Relaxed structures from a DFT study of N on O's site next to Si on La's site in La2O3 (P-3m1); at a 4-fold site of O

They can include metastable forms, forms that only their symmetry keeps from distorting, and reference structures, such as a clean host or a free molecule. Many lattices were held, and may come from another functional. Learned potentials proposed many of the starting structures, and made any amorphous part.

A supercell with the defect (27 La, 1 N, 41 O and 1 Si atoms, charge +3, net moment 1 μB), relaxed in r2SCAN:
70
Lattice="9.8381 -3.408 0 1.9676 -10.224 -6.127 -1.9676 10.224 -6.127" pbc="T T T"
La 5.98 -1.28 -10.811
La 1.891 -1.204 -10.756
La 7.835 -4.599 -10.675
O 3.903 -2.273 -10.18
O 2.004 1.144 -10.224
O 7.982 -2.274 -10.086
O 9.833 -5.721 -10.008
O 5.936 -1.155 -8.391
O 7.795 2.227 -8.416
O 3.953 2.354 -8.375
O 3.947 -4.524 -8.339
O 1.94 -1.08 -8.255
O 0.029 2.372 -8.316
O 9.774 -7.985 -8.181
O 7.828 -4.513 -8.223
O 5.955 -8.021 -8.076
La 3.945 -2.259 -7.764
La 1.988 1.233 -7.75
La 1.98 -5.674 -7.666
La 9.795 -5.677 -7.652
La 7.925 -2.217 -7.678
La 5.861 1.121 -7.744
La 7.921 -9.206 -7.591
La 5.874 -5.679 -7.63
La 7.848 4.451 -7.557
La 3.949 4.618 -7.572
La -0.015 4.67 -7.611
O 5.72 -10.621 -6.464
O 9.829 -10.337 -6.19
O 1.972 3.52 -6.221
O 3.9 -6.722 -6.146
O 2.043 -3.342 -6.109
O 3.986 0.05 -6.135
O 7.804 -0.012 -6.119
O 0.02 0.07 -6.081
O 5.921 3.359 -6.149
O -0.399 6.612 -6.088
O 5.739 -3.274 -6.046
O 7.93 -6.658 -5.946
O 4.222 6.619 -5.919
La 1.923 -1.06 -4.96
La 5.956 -1.148 -4.755
La 3.907 -4.432 -4.724
La 1.99 5.659 -4.668
La 9.819 -7.887 -4.635
La 1.991 -7.845 -4.602
La 5.91 -7.765 -4.614
La 7.913 -4.529 -4.569
La 7.843 2.217 -4.58
La 0.007 2.262 -4.593
La 3.969 2.181 -4.532
O 7.779 -9.143 -4.211
O 2.045 -5.565 -3.912
O 10.027 -5.572 -3.85
O 5.8 -5.547 -3.903
O 7.86 -2.23 -3.91
O 3.909 4.419 -3.889
O 0.01 4.519 -3.937
O 1.986 1.03 -3.842
O 5.874 0.992 -3.8
O 3.785 -2.084 -3.743
O 7.896 -4.61 -2.184
Si 4.22 -2.294 -2.167
O 0.014 2.267 -2.156
O 5.667 -1.55 -2.036
O 4.041 -3.898 -1.936
La 7.938 -2.371 -1.461
La 1.905 1.199 -1.447
N 3.109 -1.221 -1.222
O 0.107 -0.112 -0.189

A supercell with the defect (27 La, 1 N, 41 O and 1 Si atoms, charge +3, net moment 1 μB), relaxed in HSE06:
70
Lattice="9.8381 -3.408 0 1.9676 -10.224 -6.127 -1.9676 10.224 -6.127" pbc="T T T"
La 5.985 -1.286 -10.797
La 7.821 -4.61 -10.661
La 1.889 -1.195 -10.744
O 3.898 -2.28 -10.183
O 2.003 1.151 -10.22
O 7.985 -2.28 -10.084
O 9.836 -5.716 -10.009
O 5.936 -1.159 -8.392
O 7.775 2.219 -8.418
O 3.948 2.359 -8.372
O 3.943 -4.53 -8.332
O 1.941 -1.073 -8.272
O 0.027 2.364 -8.321
O 9.78 -7.981 -8.171
O 7.822 -4.519 -8.216
O 5.969 -8.025 -8.068
La 3.94 -2.263 -7.769
La 5.847 1.117 -7.752
La 1.989 1.233 -7.759
La 1.98 -5.683 -7.671
La 9.801 -5.673 -7.659
La 7.926 -2.219 -7.691
La 7.935 -9.214 -7.604
La 5.868 -5.686 -7.634
La 3.936 4.631 -7.577
La -0.022 4.672 -7.616
La 7.827 4.437 -7.544
O 5.702 -10.637 -6.487
O 1.95 3.587 -6.253
O 9.806 -10.365 -6.202
O 3.897 -6.727 -6.152
O 2.048 -3.31 -6.104
O 7.801 -0.037 -6.111
O 0.039 0.062 -6.075
O 3.974 0.071 -6.14
O 5.923 3.359 -6.135
O -0.43 6.58 -6.103
O 5.703 -3.256 -6.046
O 7.942 -6.642 -5.911
O 4.234 6.604 -5.914
La 1.919 -1.055 -4.944
La 5.973 -1.155 -4.762
La 3.905 -4.421 -4.72
La 9.808 -7.874 -4.616
La 1.991 -7.838 -4.589
La 5.912 -7.754 -4.598
La 7.851 2.22 -4.573
La -0.002 2.257 -4.58
La 1.987 5.645 -4.649
La 7.921 -4.542 -4.549
La 3.987 2.166 -4.514
O 7.769 -9.146 -4.206
O 2.036 -5.564 -3.921
O 5.796 -5.542 -3.905
O 7.867 -2.239 -3.909
O 3.904 4.408 -3.878
O 0.006 4.512 -3.923
O 10.028 -5.571 -3.832
O 3.803 -2.076 -3.769
O 5.884 0.99 -3.801
O 1.99 1.05 -3.847
O 7.889 -4.614 -2.181
Si 4.229 -2.283 -2.194
O 0.012 2.264 -2.155
O 5.678 -1.551 -2.052
O 4.048 -3.884 -1.969
La 7.943 -2.38 -1.464
La 1.905 1.2 -1.455
N 3.119 -1.204 -1.262
O 0.138 -0.127 -0.216

A supercell with the defect (27 La, 1 N, 41 O and 1 Si atoms, charge +3, net moment 1 μB), relaxed in PBEsol:
70
Lattice="9.8381 -3.408 0 1.9676 -10.224 -6.127 -1.9676 10.224 -6.127" pbc="T T T"
La 5.986 -1.284 -10.794
La 1.89 -1.193 -10.75
La 7.821 -4.606 -10.662
O 3.898 -2.277 -10.179
O 1.997 1.153 -10.204
O 7.983 -2.279 -10.077
O 9.835 -5.715 -10.007
O 5.936 -1.163 -8.39
O 7.788 2.223 -8.415
O 3.95 2.355 -8.37
O 3.949 -4.533 -8.339
O 1.938 -1.075 -8.276
O 0.024 2.37 -8.324
O 9.785 -7.982 -8.179
O 7.822 -4.523 -8.217
O 5.966 -8.033 -8.103
La 3.938 -2.265 -7.767
La 5.857 1.116 -7.751
La 1.986 1.234 -7.758
La 1.986 -5.685 -7.672
La 9.802 -5.674 -7.661
La 7.928 -2.218 -7.688
La 7.937 -9.217 -7.609
La 5.866 -5.7 -7.636
La 3.938 4.622 -7.577
La -0.011 4.673 -7.621
La 7.817 4.439 -7.543
O 5.722 -10.614 -6.46
O 1.952 3.592 -6.264
O 9.802 -10.367 -6.207
O 3.903 -6.743 -6.17
O 5.939 3.374 -6.155
O 2.062 -3.308 -6.108
O 7.8 -0.038 -6.108
O 0.036 0.068 -6.081
O 3.975 0.065 -6.131
O -0.427 6.592 -6.102
O 5.693 -3.254 -6.035
O 7.926 -6.663 -5.914
O 4.219 6.606 -5.899
La 1.915 -1.055 -4.954
La 5.965 -1.153 -4.763
La 3.907 -4.414 -4.72
La 1.996 5.646 -4.651
La 9.807 -7.875 -4.617
La 1.991 -7.839 -4.591
La 5.916 -7.762 -4.596
La 7.914 -4.543 -4.556
La 7.855 2.22 -4.576
La -0.008 2.256 -4.586
La 3.981 2.159 -4.513
O 7.784 -9.143 -4.172
O 2.036 -5.565 -3.927
O 5.798 -5.551 -3.906
O 7.866 -2.243 -3.911
O 1.982 1.049 -3.852
O 3.908 4.407 -3.881
O 0.01 4.515 -3.924
O 10.01 -5.578 -3.848
O 3.788 -2.071 -3.768
O 5.89 0.994 -3.806
O 7.884 -4.607 -2.185
Si 4.224 -2.283 -2.179
O 0.009 2.266 -2.165
O 5.687 -1.535 -2.053
O 4.048 -3.906 -1.972
La 7.945 -2.373 -1.467
La 1.903 1.197 -1.456
N 3.116 -1.199 -1.223
O 0.126 -0.113 -0.214

A supercell with the defect (27 La, 1 N, 41 O and 1 Si atoms, charge +3, net moment 1 μB), relaxed in RPBE:
70
Lattice="9.8381 -3.408 0 1.9676 -10.224 -6.127 -1.9676 10.224 -6.127" pbc="T T T"
La 5.981 -1.283 -10.812
La 1.888 -1.196 -10.75
La 7.827 -4.604 -10.677
O 3.899 -2.27 -10.184
O 2.006 1.148 -10.223
O 7.986 -2.277 -10.092
O 9.83 -5.718 -10.013
O 5.937 -1.155 -8.394
O 7.793 2.23 -8.415
O 3.957 2.352 -8.376
O 3.947 -4.52 -8.339
O 1.939 -1.075 -8.254
O 0.029 2.371 -8.314
O 9.777 -7.981 -8.181
O 7.822 -4.514 -8.222
O 5.964 -8.023 -8.061
La 3.945 -2.257 -7.765
La 1.981 -5.674 -7.669
La 9.794 -5.675 -7.653
La 7.925 -2.218 -7.68
La 5.862 1.121 -7.741
La 1.991 1.239 -7.749
La 7.931 -9.209 -7.591
La 5.87 -5.68 -7.63
La 7.861 4.457 -7.555
La 3.948 4.613 -7.574
La -0.015 4.669 -7.613
O 5.705 -10.621 -6.454
O 9.834 -10.34 -6.198
O 1.975 3.523 -6.233
O 3.897 -6.718 -6.148
O 2.038 -3.341 -6.108
O 7.802 -0.015 -6.122
O 0.016 0.07 -6.079
O 3.989 0.059 -6.137
O 5.915 3.346 -6.137
O -0.396 6.611 -6.096
O 5.734 -3.268 -6.046
O 7.946 -6.647 -5.934
O 4.203 6.613 -5.905
La 1.923 -1.057 -4.96
La 5.959 -1.152 -4.758
La 3.908 -4.432 -4.726
La 1.991 5.662 -4.672
La 9.821 -7.88 -4.634
La 1.993 -7.842 -4.603
La 5.914 -7.766 -4.618
La 7.918 -4.532 -4.566
La 7.843 2.218 -4.585
La 0.007 2.261 -4.598
La 3.978 2.177 -4.537
O 7.779 -9.147 -4.224
O 2.044 -5.565 -3.914
O 5.801 -5.547 -3.907
O 7.863 -2.232 -3.91
O 3.904 4.411 -3.887
O 0.011 4.519 -3.943
O 10.04 -5.563 -3.837
O 3.782 -2.083 -3.755
O 1.99 1.034 -3.847
O 5.88 0.989 -3.801
O 7.898 -4.613 -2.175
Si 4.213 -2.295 -2.162
O 0.015 2.269 -2.161
O 5.675 -1.547 -2.024
O 4.035 -3.914 -1.935
La 7.947 -2.37 -1.46
La 1.906 1.194 -1.455
N 3.085 -1.22 -1.221
O 0.113 -0.107 -0.197
